Relaxed structures from a DFT study of these cases:
- an O vacancy with added H near the interface of SiO2 on Si(001) (model 3)
- an O vacancy near the interface of SiO2 on Si(001) (model 3)

They can include metastable forms and reference structures, such as a clean host or a free molecule. Learned potentials proposed many of the starting structures, and made any amorphous part.

A periodic cell (H7O68Si133, net moment 1 μB), relaxed in r2SCAN:
208
Lattice="10.8886 0 0 0 10.8886 0 0.5359 0.1607 30.0152" pbc="T T T"
O 2.816 8.192 0.145
O 8.325 2.705 0.24
Si 4.401 4.11 0.633
Si 1.66 7.103 0.601
Si 3.936 9.315 0.619
Si 1.288 1.287 0.712
Si 9.142 9.099 0.74
Si 7.252 1.565 0.769
Si 9.438 3.775 0.827
Si 7.455 7.379 0.761
Si 2.821 5.413 1.845
Si 5.581 8.21 1.936
Si 2.835 0.035 1.961
Si 8.328 5.52 1.959
Si 0.094 8.209 1.963
Si 5.68 2.773 2.052
Si 8.303 10.845 2.091
Si 0.05 2.621 2.172
Si 4.232 1.385 3.321
Si 1.494 4.088 3.319
Si 4.226 6.763 3.257
Si 1.462 9.569 3.34
Si 6.991 4.165 3.392
Si 9.719 6.79 3.37
Si 6.845 9.565 3.404
Si 9.636 1.266 3.513
Si 2.857 8.154 4.63
Si 2.862 2.736 4.686
Si 0.166 5.434 4.731
Si 5.566 5.469 4.715
Si 8.284 8.166 4.684
Si 5.535 0.041 4.759
Si 8.298 2.739 4.753
Si 0.151 10.847 4.81
Si 1.509 1.375 6.087
Si 6.92 1.393 6.103
Si 4.22 4.09 6.065
Si 9.686 4.076 6.094
Si 1.524 6.815 6.059
Si 6.935 6.823 6.077
Si 4.178 9.517 6.058
Si 9.636 9.493 6.102
Si 8.302 5.441 7.425
Si 2.872 5.452 7.429
Si 0.134 8.144 7.431
Si 5.564 8.185 7.43
Si 2.843 10.883 7.437
Si 8.29 10.897 7.439
Si 0.143 2.715 7.459
Si 5.568 2.745 7.452
Si 4.207 1.367 8.783
Si 9.652 1.357 8.819
Si 1.521 4.079 8.79
Si 6.95 4.091 8.808
Si 4.222 6.811 8.806
Si 9.671 6.784 8.79
Si 1.474 9.525 8.796
Si 6.917 9.552 8.798
Si 11.044 5.421 10.137
Si 8.288 8.156 10.111
Si 2.874 2.721 10.163
Si 8.292 2.724 10.188
Si 5.595 5.453 10.164
Si 2.843 8.174 10.156
Si 5.554 10.926 10.156
Si 11.012 10.877 10.172
Si 1.517 1.347 11.511
Si 4.251 4.079 11.528
Si 9.707 4.076 11.517
Si 1.499 6.776 11.508
Si 6.96 6.816 11.517
Si 9.619 9.498 11.491
Si 4.2 9.56 11.505
Si 6.879 1.395 11.556
Si 10.955 8.09 12.827
Si 5.581 8.21 12.828
Si 8.216 10.839 12.825
Si 11.068 2.703 12.867
Si 2.911 5.449 12.87
Si 8.344 5.444 12.854
Si 2.851 10.89 12.911
Si 5.555 2.77 12.995
Si 9.601 1.314 14.086
Si 1.431 9.432 14.127
Si 1.564 4.085 14.223
Si 4.262 6.875 14.212
Si 7.005 4.177 14.301
Si 9.634 6.788 14.299
Si 6.877 9.525 14.277
Si 4.167 1.372 14.354
Si 10.898 10.754 15.397
Si 8.36 2.686 15.535
Si 2.804 8.158 15.525
Si 11.069 5.406 15.563
Si 5.817 5.787 15.608
Si 3.02 2.94 15.726
Si 8.254 8.175 15.65
Si 5.566 10.92 15.691
O 1.069 0.9 16.113
Si 4.892 3.971 16.529
Si 10.099 3.659 16.772
Si 7.264 1.161 16.946
Si 1.71 6.586 16.881
Si 3.999 9.616 16.891
Si 9.405 9.746 16.906
Si 0.82 2.036 17.244
O 2.327 2.67 17.232
Si 6.916 7.103 17.285
H 2.752 5.635 17.364
O 8.346 10.899 17.405
H 3.083 10.531 17.631
H 9.713 4.063 18.135
O 5.123 3.926 18.151
O 1.041 7.271 18.208
O 6.861 1.937 18.333
O 9.945 9.018 18.276
Si 5.368 8.521 18.391
O 11.216 1.238 18.563
Si 6.399 3.349 18.971
O 7.621 4.421 19
O 9.559 6.448 18.989
Si 10.595 7.706 18.985
Si 7.995 6.006 19.173
O 5.977 9.806 19.244
O 4.745 7.506 19.536
Si 10.923 1.237 20.149
O 9.331 1.169 20.502
O 5.865 3.109 20.456
O 11.033 8.134 20.481
O 0.665 2.601 20.706
Si 5.654 10.389 20.729
O 4.668 0.779 20.783
O 7.708 6.335 20.751
O 0.706 10.775 20.762
O 3.261 2.949 21.041
Si 4.55 7.659 21.145
Si 4.719 2.323 21.276
O 1.593 4.959 21.411
Si 10.942 9.445 21.425
O 7.044 10.874 21.367
O 3.023 7.266 21.496
O 4.924 9.188 21.548
Si 8.596 0.257 21.635
Si 1.786 3.341 21.592
O 9.366 9.723 21.692
O 5.496 6.664 21.987
Si 6.994 6.104 22.194
Si 2.325 6.07 22.332
O 6.976 4.545 22.656
O 5.201 2.502 22.815
O 0.806 9.17 22.82
O 8.728 1 23.056
O 1.526 2.828 23.098
O 3.472 5.246 23.124
O 1.337 6.684 23.445
O 7.686 6.962 23.382
Si 6.199 3.494 23.63
H 1.983 3.241 23.84
Si 0.661 8.051 23.975
O 10.008 7.736 24.244
Si 8.088 1.211 24.516
O 7.205 2.568 24.489
O 5.336 4.369 24.684
Si 3.915 5.123 24.663
Si 8.576 7.211 24.71
O 7.19 10.795 24.917
O 2.743 4.205 25.317
O 4.032 6.579 25.338
O 1.336 8.579 25.326
O 9.322 1.423 25.539
O 8.722 5.806 25.519
O 7.96 8.36 25.682
O 5.441 8.825 25.724
H 2.809 10.579 25.826
Si 6.887 9.552 25.923
O 0.756 2.686 26.167
Si 4.543 7.663 26.431
Si 2.139 9.429 26.443
Si 2.035 3.562 26.62
Si 10.156 2.231 26.655
O 9.353 3.605 26.992
Si 8.969 5.184 26.995
O 3.255 8.409 27.071
O 3.121 2.609 27.337
O 5.29 4.149 27.423
O 6.935 10.18 27.422
O 5.401 6.831 27.536
O 1.637 4.781 27.593
O 1.106 9.973 27.566
O 5.379 1.442 27.736
O 10.185 6.026 27.691
O 7.604 5.359 27.835
O 10.353 1.194 27.892
Si 4.572 2.813 28.015
Si 6.021 5.442 28.103
Si 6.155 0.226 28.489
Si 0.58 5.527 28.556
Si 11.023 10.768 28.584
O 9.914 9.737 29.176
O 1.374 6.729 29.288
H 7.704 7.305 29.342
O 5.098 10.184 29.293
O 7.215 0.921 29.484
O 4.417 3.104 29.603
O 10.913 4.444 29.61
H 2.34 2.378 29.721
O 5.762 5.355 29.709
O 0.945 0.333 29.904

A periodic cell (H7O68Si133, net moment 1 μB), relaxed in r2SCAN:
208
Lattice="10.8886 0 0 0 10.8886 0 0.5359 0.1607 30.0152" pbc="T T T"
O 2.811 8.196 0.146
O 8.319 2.708 0.239
Si 4.394 4.111 0.629
Si 1.655 7.105 0.6
Si 3.93 9.318 0.62
Si 1.282 1.29 0.709
Si 9.136 9.1 0.739
Si 7.247 1.567 0.767
Si 9.431 3.779 0.826
Si 7.447 7.381 0.76
Si 2.816 5.416 1.844
Si 5.575 8.214 1.937
Si 2.829 0.04 1.961
Si 5.673 2.775 2.049
Si 8.319 5.523 1.959
Si 0.088 8.211 1.962
Si 8.298 10.848 2.09
Si 0.044 2.625 2.17
Si 4.225 1.391 3.322
Si 1.486 4.093 3.318
Si 4.219 6.768 3.257
Si 1.454 9.574 3.337
Si 6.981 4.169 3.391
Si 9.71 6.794 3.369
Si 6.838 9.57 3.404
Si 9.63 1.271 3.512
Si 2.85 8.161 4.628
Si 2.854 2.744 4.687
Si 0.157 5.439 4.73
Si 5.557 5.474 4.716
Si 8.277 8.171 4.684
Si 5.529 0.047 4.759
Si 8.29 2.743 4.751
Si 0.145 10.852 4.81
Si 1.502 1.381 6.087
Si 6.912 1.399 6.103
Si 4.208 4.1 6.07
Si 9.677 4.081 6.094
Si 1.513 6.824 6.055
Si 6.927 6.827 6.077
Si 4.171 9.524 6.058
Si 9.63 9.499 6.102
Si 8.294 5.446 7.425
Si 2.855 5.467 7.431
Si 5.557 8.191 7.43
Si 11.016 8.151 7.432
Si 2.837 10.891 7.438
Si 8.284 10.903 7.439
Si 0.136 2.721 7.459
Si 5.56 2.753 7.451
Si 4.2 1.377 8.784
Si 9.648 1.362 8.82
Si 1.506 4.092 8.792
Si 6.939 4.099 8.809
Si 4.207 6.828 8.808
Si 9.664 6.789 8.79
Si 1.468 9.532 8.798
Si 6.912 9.556 8.798
Si 11.026 5.427 10.148
Si 8.284 8.159 10.113
Si 2.868 2.74 10.157
Si 8.285 2.728 10.184
Si 5.574 5.461 10.156
Si 2.838 8.195 10.171
Si 5.552 10.933 10.152
Si 11.01 10.883 10.175
Si 1.51 1.375 11.503
Si 4.24 4.092 11.534
Si 9.675 4.082 11.528
Si 1.495 6.782 11.509
Si 6.931 6.824 11.505
Si 9.618 9.5 11.494
Si 4.194 9.596 11.522
Si 6.878 1.397 11.551
Si 10.959 8.093 12.829
Si 5.575 8.227 12.828
Si 8.212 10.842 12.823
Si 2.859 0.071 12.923
Si 11.052 2.711 12.866
Si 8.288 5.447 12.856
Si 2.903 5.46 12.883
Si 5.559 2.777 12.987
Si 9.611 1.295 14.087
Si 1.461 9.458 14.092
Si 1.562 4.073 14.227
Si 4.293 6.865 14.215
Si 6.987 4.152 14.326
Si 9.606 6.774 14.267
Si 6.885 9.525 14.281
Si 4.194 1.433 14.399
Si 10.919 10.727 15.398
Si 8.376 2.662 15.537
Si 11.012 5.372 15.524
Si 2.853 8.207 15.491
Si 5.798 5.745 15.646
Si 8.28 8.174 15.645
Si 5.577 10.917 15.7
Si 3.035 3.018 15.773
O 1.08 0.886 16.107
Si 1.193 7.085 16.614
Si 10.1 3.64 16.791
Si 4.308 4.588 16.889
Si 4.004 9.634 16.915
Si 9.453 9.707 16.916
Si 7.303 1.12 16.956
Si 0.822 2.009 17.245
O 2.326 2.635 17.261
Si 6.932 7.11 17.264
O 8.384 10.864 17.408
H 3.312 5.507 17.519
H 3.081 10.543 17.65
O 5.134 3.843 18.084
H 9.719 4.051 18.153
O 1.058 7.207 18.248
O 6.896 1.915 18.325
O 9.967 8.993 18.31
Si 5.386 8.514 18.389
O 11.2 1.205 18.555
Si 6.399 3.334 18.921
O 7.605 4.426 18.954
O 9.56 6.428 19.018
Si 10.601 7.677 19.03
Si 7.985 6.004 19.161
O 5.995 9.799 19.241
O 4.771 7.494 19.533
Si 10.925 1.22 20.144
O 5.876 3.105 20.417
O 9.336 1.16 20.508
O 11.047 8.107 20.521
O 0.68 2.585 20.684
O 7.683 6.32 20.739
Si 5.658 10.387 20.721
O 4.675 0.78 20.757
O 0.709 10.759 20.761
O 3.274 2.959 21.006
Si 4.552 7.657 21.139
Si 4.73 2.327 21.242
O 1.591 4.95 21.403
Si 10.947 9.438 21.441
O 7.045 10.867 21.372
O 3.022 7.259 21.478
O 4.914 9.191 21.535
Si 8.597 0.247 21.639
Si 1.798 3.332 21.57
O 9.367 9.713 21.693
O 5.492 6.672 22
Si 6.987 6.101 22.191
Si 2.321 6.067 22.319
O 6.969 4.543 22.653
O 5.204 2.5 22.785
O 0.806 9.181 22.841
O 8.732 0.988 23.06
O 1.551 2.807 23.074
O 3.468 5.246 23.116
O 1.334 6.685 23.43
O 7.692 6.956 23.373
Si 6.191 3.487 23.618
H 1.992 3.229 23.819
Si 0.661 8.044 23.981
O 10.008 7.729 24.247
Si 8.082 1.206 24.515
O 7.195 2.56 24.478
O 5.321 4.351 24.675
Si 3.907 5.119 24.655
Si 8.573 7.206 24.707
O 7.184 10.79 24.916
O 2.728 4.21 25.308
O 4.033 6.573 25.335
O 1.335 8.556 25.338
O 9.312 1.422 25.542
O 8.715 5.801 25.518
O 7.954 8.355 25.677
O 5.436 8.821 25.721
H 2.803 10.566 25.822
Si 6.882 9.547 25.922
O 0.751 2.683 26.163
Si 4.541 7.657 26.429
Si 2.137 9.418 26.447
Si 2.029 3.561 26.613
Si 10.152 2.228 26.655
O 9.352 3.603 26.994
Si 8.967 5.183 26.994
O 3.256 8.402 27.076
O 3.121 2.611 27.325
O 5.294 4.147 27.42
O 6.93 10.176 27.421
O 5.403 6.828 27.533
O 1.633 4.776 27.593
O 1.106 9.967 27.57
O 5.375 1.441 27.735
O 10.185 6.027 27.685
O 7.605 5.359 27.839
O 10.352 1.19 27.89
Si 4.569 2.813 28.01
Si 6.021 5.439 28.103
Si 6.152 0.225 28.488
Si 0.577 5.528 28.554
Si 11.02 10.765 28.584
O 9.909 9.735 29.175
O 1.373 6.729 29.284
H 7.694 7.309 29.342
O 5.094 10.185 29.293
O 7.212 0.921 29.481
O 4.408 3.107 29.597
O 10.906 4.45 29.61
H 2.33 2.377 29.712
O 5.758 5.354 29.707
O 0.939 0.331 29.905

A periodic cell (H7O68Si133, charge -1), relaxed in r2SCAN:
208
Lattice="10.8886 0 0 0 10.8886 0 0.5359 0.1607 30.0152" pbc="T T T"
O 2.803 8.2 0.147
O 8.309 2.712 0.237
Si 4.395 4.11 0.628
Si 1.651 7.105 0.605
Si 3.921 9.324 0.628
Si 1.282 1.298 0.713
Si 9.139 9.112 0.744
Si 7.239 1.57 0.772
Si 9.424 3.782 0.826
Si 7.445 7.392 0.767
Si 2.814 5.416 1.847
Si 5.569 8.222 1.945
Si 2.821 0.045 1.973
Si 8.315 5.529 1.965
Si 0.085 8.215 1.97
Si 5.667 2.779 2.058
Si 8.292 10.855 2.098
Si 10.919 2.624 2.173
Si 4.216 1.398 3.336
Si 1.477 4.096 3.323
Si 4.211 6.775 3.266
Si 6.973 4.177 3.401
Si 9.703 6.802 3.379
Si 1.445 9.58 3.351
Si 6.831 9.579 3.415
Si 9.617 1.28 3.525
Si 2.842 8.167 4.643
Si 2.845 2.753 4.702
Si 0.152 5.446 4.741
Si 5.548 5.483 4.729
Si 8.27 8.18 4.698
Si 5.523 0.055 4.774
Si 8.28 2.753 4.768
Si 0.134 10.861 4.823
Si 1.491 1.391 6.103
Si 6.903 1.41 6.125
Si 4.195 4.113 6.088
Si 9.669 4.092 6.109
Si 1.505 6.832 6.074
Si 6.918 6.839 6.093
Si 4.163 9.534 6.074
Si 9.619 9.511 6.12
Si 8.285 5.459 7.443
Si 11.015 2.733 7.479
Si 5.548 2.768 7.471
Si 2.845 5.478 7.458
Si 5.547 8.203 7.45
Si 11.007 8.163 7.452
Si 2.828 10.902 7.456
Si 8.276 10.914 7.465
Si 4.184 1.396 8.803
Si 9.639 1.378 8.847
Si 1.488 4.103 8.822
Si 6.929 4.116 8.832
Si 4.201 6.842 8.837
Si 9.651 6.804 8.811
Si 1.46 9.544 8.819
Si 6.897 9.569 8.824
Si 8.268 8.169 10.139
Si 5.536 0.068 10.172
Si 8.27 2.745 10.212
Si 2.854 2.753 10.189
Si 11.004 5.442 10.176
Si 5.571 5.477 10.192
Si 2.83 8.211 10.199
Si 11.009 10.901 10.2
Si 1.51 1.381 11.548
Si 1.488 6.788 11.531
Si 9.608 9.517 11.505
Si 4.182 9.625 11.549
Si 6.855 1.421 11.58
Si 4.232 4.104 11.566
Si 9.649 4.103 11.567
Si 6.931 6.835 11.554
Si 10.947 8.111 12.834
Si 5.562 8.255 12.846
Si 8.201 10.863 12.833
Si 11.048 2.74 12.888
Si 8.262 5.444 12.937
Si 2.897 5.474 12.915
Si 2.869 0.091 12.988
Si 5.54 2.793 13.038
Si 9.573 1.349 14.092
Si 1.449 9.461 14.108
Si 4.242 6.94 14.229
Si 1.544 4.093 14.26
Si 9.626 6.787 14.291
Si 6.869 9.562 14.298
Si 6.909 4.184 14.424
Si 4.185 1.482 14.494
Si 10.894 10.762 15.338
Si 8.339 2.675 15.592
Si 11.098 5.474 15.57
Si 2.73 8.149 15.55
Si 8.253 8.165 15.613
Si 5.646 5.789 15.721
Si 5.588 10.941 15.767
Si 3.012 3.107 15.88
O 1.054 0.877 16.106
Si 10.116 3.694 16.732
Si 9.501 9.654 16.838
Si 1.95 6.357 16.877
Si 3.992 9.592 16.887
Si 7.375 1.067 17.053
Si 4.262 4.612 17.109
Si 0.769 2.015 17.221
Si 6.945 7.091 17.248
O 2.279 2.604 17.317
O 8.451 10.773 17.434
O 5.576 3.571 17.529
H 3.123 10.502 17.691
H 9.766 4.05 18.119
O 10.207 8.869 18.096
O 1.23 6.977 18.27
Si 5.41 8.501 18.351
O 11.098 1.236 18.53
O 7.121 1.799 18.505
H 3.862 4.941 18.503
Si 6.509 3.28 18.79
Si 10.764 7.564 18.897
O 7.675 4.405 19.003
O 9.62 6.401 18.954
Si 8.047 5.991 19.119
O 6.037 9.777 19.217
O 4.782 7.496 19.51
Si 10.86 1.224 20.117
O 5.659 3.251 20.162
O 11.121 8.086 20.398
O 9.285 1.143 20.522
O 4.706 0.815 20.621
O 0.593 2.589 20.692
O 7.731 6.376 20.692
Si 5.651 10.396 20.665
O 0.67 10.76 20.702
O 3.181 2.898 20.996
Si 4.689 2.366 21.087
Si 4.554 7.677 21.103
Si 10.934 9.394 21.317
O 1.567 4.948 21.395
O 7.01 10.841 21.406
O 3.037 7.243 21.457
O 4.853 9.231 21.481
O 9.337 9.621 21.541
Si 8.582 0.163 21.609
Si 1.728 3.324 21.558
O 5.527 6.734 21.983
Si 7.022 6.144 22.129
Si 2.325 6.06 22.291
O 5.256 2.53 22.604
O 6.988 4.575 22.567
O 0.757 9.158 22.747
O 8.795 0.805 23.075
O 1.475 2.832 23.077
O 3.47 5.229 23.085
O 7.734 6.96 23.343
O 1.353 6.694 23.414
Si 6.217 3.482 23.489
H 1.951 3.248 23.803
Si 0.669 8.065 23.924
O 7.234 2.532 24.314
O 10.036 7.734 24.28
Si 8.095 1.172 24.47
O 5.336 4.285 24.595
Si 3.938 5.084 24.612
Si 8.586 7.214 24.69
O 7.155 10.81 24.943
O 1.38 8.643 25.239
O 2.756 4.202 25.302
O 4.097 6.532 25.304
O 9.3 1.444 25.518
O 8.711 5.81 25.512
O 7.947 8.362 25.654
O 5.427 8.819 25.726
Si 6.873 9.546 25.924
H 2.865 10.585 25.891
O 0.756 2.69 26.147
Si 4.544 7.631 26.407
Si 2.151 9.421 26.424
Si 10.153 2.233 26.63
Si 2.037 3.565 26.601
O 9.359 3.609 26.982
Si 8.97 5.188 26.984
O 3.23 8.347 27.033
O 3.12 2.612 27.327
O 5.3 4.142 27.404
O 6.923 10.157 27.434
O 5.4 6.822 27.531
O 1.091 9.937 27.539
O 1.632 4.778 27.581
O 5.377 1.435 27.725
O 10.188 6.03 27.679
O 7.608 5.358 27.833
O 10.357 1.182 27.855
Si 4.574 2.811 28.002
Si 6.024 5.434 28.096
Si 6.147 0.22 28.49
Si 0.577 5.525 28.55
Si 11.031 10.764 28.56
O 9.92 9.752 29.181
O 1.372 6.723 29.287
H 7.691 7.318 29.348
O 5.08 10.193 29.297
O 7.203 0.923 29.484
O 4.423 3.105 29.588
O 10.898 4.446 29.602
O 5.761 5.348 29.7
H 2.345 2.417 29.752
O 0.98 0.348 29.855

A periodic cell (H7O68Si133, net moment 1 μB), relaxed in r2SCAN:
208
Lattice="10.8886 0 0 0 10.8886 0 0.5359 0.1607 30.0152" pbc="T T T"
O 2.801 8.206 0.144
O 8.308 2.717 0.235
Si 4.389 4.116 0.624
Si 1.648 7.112 0.598
Si 3.92 9.329 0.62
Si 1.277 1.301 0.708
Si 9.132 9.112 0.738
Si 7.239 1.574 0.765
Si 9.422 3.788 0.822
Si 7.44 7.394 0.761
Si 2.809 5.422 1.841
Si 5.566 8.225 1.938
Si 2.82 0.05 1.964
Si 5.664 2.782 2.049
Si 8.312 5.533 1.958
Si 0.082 8.219 1.962
Si 8.29 10.858 2.091
Si 10.92 2.632 2.168
Si 4.216 1.401 3.325
Si 1.476 4.102 3.316
Si 4.209 6.778 3.257
Si 1.444 9.583 3.34
Si 6.97 4.179 3.391
Si 9.701 6.804 3.37
Si 6.829 9.582 3.405
Si 9.618 1.282 3.514
Si 2.84 8.17 4.631
Si 2.844 2.755 4.689
Si 0.149 5.449 4.732
Si 5.546 5.485 4.717
Si 8.268 8.182 4.686
Si 5.52 0.058 4.763
Si 8.279 2.755 4.755
Si 0.134 10.863 4.811
Si 1.491 1.392 6.089
Si 6.902 1.411 6.11
Si 4.196 4.114 6.072
Si 9.667 4.093 6.096
Si 1.503 6.834 6.061
Si 6.917 6.84 6.079
Si 4.161 9.535 6.061
Si 9.618 9.511 6.106
Si 2.845 5.478 7.441
Si 8.283 5.459 7.428
Si 5.546 8.203 7.434
Si 11.005 8.164 7.437
Si 2.826 10.903 7.441
Si 8.274 10.914 7.447
Si 11.014 2.732 7.462
Si 5.547 2.768 7.455
Si 4.185 1.393 8.788
Si 9.637 1.376 8.827
Si 1.491 4.1 8.801
Si 6.926 4.115 8.814
Si 4.199 6.842 8.816
Si 9.65 6.804 8.795
Si 1.456 9.546 8.803
Si 6.898 9.568 8.806
Si 8.268 8.171 10.123
Si 5.538 0.064 10.155
Si 2.852 2.749 10.171
Si 8.269 2.742 10.189
Si 11.009 5.44 10.151
Si 5.566 5.477 10.17
Si 2.829 8.211 10.175
Si 11.001 10.898 10.184
Si 1.502 1.379 11.528
Si 4.228 4.104 11.543
Si 9.658 4.096 11.533
Si 1.485 6.792 11.506
Si 6.925 6.838 11.529
Si 9.603 9.518 11.496
Si 4.183 9.618 11.526
Si 6.861 1.414 11.56
Si 10.947 8.107 12.819
Si 5.563 8.258 12.834
Si 8.199 10.861 12.831
Si 11.033 2.729 12.872
Si 8.273 5.444 12.884
Si 2.89 5.476 12.886
Si 2.862 0.08 12.955
Si 5.542 2.79 13.003
Si 9.577 1.333 14.098
Si 1.44 9.462 14.095
Si 1.534 4.098 14.223
Si 4.256 6.914 14.207
Si 9.598 6.796 14.261
Si 6.863 9.562 14.296
Si 4.184 1.461 14.439
Si 6.948 4.17 14.358
Si 10.905 10.759 15.361
Si 11.008 5.41 15.53
Si 2.798 8.199 15.518
Si 8.33 2.669 15.581
Si 5.738 5.791 15.645
Si 8.25 8.172 15.619
Si 2.995 3.062 15.792
Si 5.573 10.949 15.758
O 1.07 0.883 16.112
Si 10.089 3.658 16.767
Si 1.664 6.597 16.773
Si 4.402 4.493 16.928
Si 3.997 9.62 16.919
Si 9.477 9.675 16.854
Si 7.344 1.088 17.048
Si 0.79 2.017 17.236
O 2.287 2.654 17.272
Si 6.937 7.099 17.257
O 8.42 10.799 17.403
O 5.511 3.508 17.641
H 3.089 10.514 17.694
H 3.65 5.185 18.013
H 9.752 4.063 18.142
O 1.129 7.112 18.236
O 10.092 8.929 18.179
Si 5.402 8.507 18.376
O 11.153 1.23 18.548
O 7.125 1.796 18.518
Si 6.516 3.257 18.864
O 7.656 4.41 18.991
O 9.587 6.417 18.984
Si 10.67 7.63 18.961
Si 8.014 5.998 19.147
O 6.03 9.785 19.227
O 4.774 7.495 19.522
Si 10.883 1.23 20.137
O 5.696 3.237 20.241
O 11.088 8.108 20.448
O 9.301 1.148 20.513
O 4.702 0.816 20.646
O 0.608 2.603 20.693
O 7.696 6.361 20.712
Si 5.654 10.402 20.685
O 0.685 10.77 20.735
O 3.193 2.917 21.003
Si 4.687 2.359 21.145
Si 4.543 7.679 21.122
O 1.571 4.961 21.392
Si 10.938 9.422 21.38
O 7.02 10.857 21.397
O 3.021 7.257 21.461
O 4.862 9.23 21.492
Si 8.585 0.201 21.626
Si 1.737 3.339 21.572
O 9.346 9.66 21.604
O 5.505 6.725 21.995
Si 6.996 6.134 22.162
Si 2.318 6.07 22.305
O 6.966 4.565 22.592
O 5.237 2.516 22.662
O 0.778 9.172 22.791
O 8.772 0.888 23.069
O 1.481 2.84 23.083
O 3.466 5.242 23.092
O 1.341 6.696 23.423
O 7.711 6.962 23.358
Si 6.199 3.485 23.538
H 1.935 3.259 23.822
Si 0.66 8.06 23.955
O 10.017 7.735 24.26
O 7.213 2.547 24.374
Si 8.087 1.19 24.491
O 5.318 4.308 24.621
Si 3.917 5.102 24.628
Si 8.576 7.214 24.701
O 7.164 10.804 24.926
O 2.732 4.211 25.298
O 4.067 6.552 25.313
O 1.353 8.609 25.289
O 9.299 1.439 25.532
O 8.707 5.809 25.514
O 7.947 8.364 25.665
O 5.428 8.822 25.717
Si 6.872 9.55 25.921
H 2.835 10.582 25.861
O 0.749 2.693 26.152
Si 4.54 7.646 26.413
Si 2.143 9.425 26.438
Si 10.148 2.236 26.643
Si 2.028 3.569 26.605
O 9.351 3.611 26.989
Si 8.965 5.19 26.989
O 3.24 8.373 27.051
O 3.119 2.618 27.319
O 5.295 4.151 27.406
O 6.92 10.17 27.425
O 5.401 6.83 27.527
O 1.63 4.782 27.585
O 1.098 9.955 27.558
O 5.374 1.445 27.725
O 10.184 6.035 27.677
O 7.605 5.364 27.837
O 10.354 1.191 27.872
Si 4.569 2.818 28
Si 6.02 5.442 28.097
Si 6.144 0.229 28.485
Si 0.574 5.533 28.548
Si 11.022 10.769 28.572
O 9.909 9.749 29.176
O 1.369 6.733 29.282
H 7.686 7.32 29.343
O 5.08 10.198 29.293
O 7.203 0.927 29.48
O 4.41 3.112 29.587
O 10.898 4.455 29.603
H 2.332 2.403 29.729
O 5.754 5.357 29.7
O 0.953 0.344 29.883
